At the r²SCAN, from the optical spectrum level, LaTe3 (Cmcm) shows a free-carrier plasma energy of 5.71 eV.